DFT results

- BiCrVTi₅ (space group No. 25): r2SCAN calculated bandgap energy 0.00 eV